According to r2SCAN+rVV10, NaNbV$_2$O$_8$ [No. 31] has a shear modulus of 19 GPa and an elastic modulus (E) of 51 GPa. At the r2SCAN level, Li$_4$PtN$_2$ [No. 71] shows a shear modulus of 30 GPa and an elastic modulus (E) of 75 GPa. At the r2SCAN level, TaCoAs [No. 62] shows a shear modulus of 96 GPa and an elastic modulus (E) of 253 GPa. At the r2SCAN+rVV10 level, CdAlSbTe [No. 160] shows a shear modulus of 22 GPa and an elastic modulus (E) of 58 GPa. According to r2SCAN, NiBe$_7$C$_2$ [No. 139] has a shear modulus of 161 GPa and an elastic modulus (E) of 375 GPa. According to r2SCAN+U, Al$_3$Cr$_5$O$_{12}$ [No. 146] has a shear modulus of 137 GPa and an elastic modulus (E) of 345 GPa. According to r2SCAN, GdPd$_6$Bi [No. 225] has a shear modulus of 46 GPa and an elastic modulus (E) of 124 GPa. At the r2SCAN+rVV10 level, TlAlF$_4$ [No. 123] shows a shear modulus of 35 GPa and an elastic modulus (E) of 91 GPa. According to r2SCAN, Na4WO5 [I4/m] (no spin) has a shear modulus of 31 GPa and an elastic modulus (E) of 79 GPa. At the r2SCAN level, rock-salt CsCl [Fm-3m] shows a shear modulus of 6 GPa and an elastic modulus (E) of 16 GPa. In the lab, CsCl (Pm-3m) shows a shear modulus of 10.1 GPa and a Young's modulus of 25 GPa. According to r2SCAN, UFe2Si2 [#139] (spin-unpolarized) has a shear modulus of 113 GPa and an elastic modulus (E) of 284 GPa. According to r2SCAN+rVV10, CsNa$_2$Bi [No. 194] has a shear modulus of 4.9 GPa and an elastic modulus (E) of 13.4 GPa. At the r2SCAN level, NbMnSi [No. 189] shows a shear modulus of 104 GPa and an elastic modulus (E) of 255 GPa. According to r2SCAN, Nowotny–Juza LiCdAs (no spin) has a shear modulus of 34 GPa and an elastic modulus (E) of 84 GPa. At the r2SCAN level, LaPt$_3$S$_4$ [No. 223] shows a shear modulus of 40 GPa and an elastic modulus (E) of 108 GPa. According to PBE, ZrB [No. 166] has a shear modulus of 88.6 GPa and an elastic modulus (E) of 223 GPa. At the r2SCAN+rVV10 level, Ag$_2$HgBr$_4$ [No. 227] shows a shear modulus of 4 GPa and an elastic modulus (E) of 10 GPa. According to r2SCAN, Ce2O2(CN2) [P-3m1] has a shear modulus of 21 GPa and an elastic modulus (E) of 59 GPa. According to r2SCAN, HfZr2O2 [Amm2] has a shear modulus of 96.9 GPa and an elastic modulus (E) of 243 GPa. At the r2SCAN+rVV10 level, CsRb2Au3Bi2 [R-3m] shows a shear modulus of 10 GPa and an elastic modulus (E) of 26 GPa. According to r2SCAN, LaCuAu2Si [I4mm] has a shear modulus of 28 GPa and an elastic modulus (E) of 78 GPa. At the r2SCAN level, CoPd$_3$Sn$_4$ [No. 6] (no spin) shows a shear modulus of 41 GPa and an elastic modulus (E) of 110 GPa. At the PBE level, C15 HfW$_2$ [No. 227] shows a shear modulus of 95 GPa and an elastic modulus (E) of 249 GPa. At the PBE level, TmPt$_4$In [No. 216] shows a shear modulus of 58 GPa and an elastic modulus (E) of 156 GPa.